| Formula | Symmetry | System | Method | Remark | E_vac − E_VBM [eV] |
|---|---|---|---|---|---|
| Mo5Se9Te | #8 | nanosheet, number of layers: 2 | DFT-LDA | doubtful | 5.51 |